H_i in amorphous InGaZnO4, 168-atom cell, configuration 8; HISS (remark: a learned potential made the glass; the activation energy is too high, to judge by measurements; corrected for the glass's own relaxation); macroscopic migration barrier, highest saddle on the easiest long-range path minus deepest-site energy, q = +1 1.53 eV
gaseous ReOF3⁺, doublet, cation of: trifluorooxorhenium; ωB97X-D3(BJ); Re partial atomic charge (Hirshfeld) 1.24 e; O partial atomic charge (Hirshfeld) -0.07 e; min. signed Hirshfeld charge on one F atom -0.06 e; most positive Hirshfeld charge on a single F atom -0.05 e; integrated spin density on the Re atom (Hirshfeld partitioning) 0.74; integrated spin density on the O atom (Hirshfeld partitioning) 0.00
hexagonal AlN (aluminum nitride) [P6_3mc], Fe_Al at the (11-20) prismatic stacking fault, 1/2[1-101] translation, in the 0 charge state; HSE06 on r2SCAN geometries (remark: not checked against measurements); E_seg at the site nearest the fault plane, negative for binding -0.151 eV
chlorinated monoclinic HfO2(-111), with 9.2 Cl per nm², reaction Hf(OCH3)2* + Cl* + CH3OH(g) → Hf(OCH3)3* + HCl(g) at a top Hf atom (originally bonded to 4 O and 3 Cl), 1.31 nm² cell; RPBE//r2SCAN+rVV10 (remark: not checked against measurements; includes the strain of a crowded layer; may include a rearrangement of the surface); reaction energy of the ligand's uptake -1.69 eV
MoO* + * → Mo* + O* on Mo(321), with * a surface site; optB88-vdW//rev-vdW-DF2 (remark: the same calculation in rev-vdW-DF2 missed its lab check); transition-state energy relative to the adsorbed reactant 0.58 eV
H/Si(111) surface, H-covered everywhere but the reaction site, reaction SiH4(g) → SiH3* + H* (dissociative adsorption) at two neighbouring top atoms (bare Si and bare Si), surface supercell of 1.15 nm²; RPBE//r2SCAN+rVV10 (remark: r2SCAN+rVV10 missed its lab check on barriers); barrier height referenced to the adsorbed state 0.08 eV; transition state energy with respect to the isolated reactants 0.19 eV; backward reaction barrier 2.24 eV; Ea,overall (largest energy increase from any state to a later one) 0.19 eV
α-cristobalite SiO2(101) with 4.9 × 10¹⁴ F atoms/cm², recoil ejection of O from the surface, kick 25° from the outward normal at a random open azimuth to the O atom, which has 2 O-Si bonds to the surface and lies 1.42 Å below the highest atom, 1.63 nm² cell at 0 K, one trajectory after a recoil of 14.03 eV; r2SCAN molecular dynamics; kinetic energy of the oxygen atom's motion normal to the surface at 5.02 fs into the trajectory 9.58 eV; kinetic energy of the oxygen atom's motion normal to the surface at 10.07 fs into the trajectory 6.28 eV; kinetic energy of the oxygen atom's motion normal to the surface at 16.63 fs into the trajectory 3.55 eV; kinetic energy of the oxygen atom's motion normal to the surface at 24.85 fs into the trajectory 2.54 eV; kinetic energy of the oxygen atom's motion normal to the surface at 34.47 fs into the trajectory 1.87 eV; kinetic energy of the oxygen atom's motion normal to the surface at 45.4 fs into the trajectory 1.50 eV
SiH3–ScSi(010) adsorption system (scandium/silicon surface termination, Miller indices in the c < a < b setting); rev-vdW-DF2; q_ads (Bader) -0.69 e; change in work function due to adsorption of one adsorbate per 1.16 nm² 0.68 eV; highest harmonic vibrational frequency of the adsorbate 2032 cm⁻¹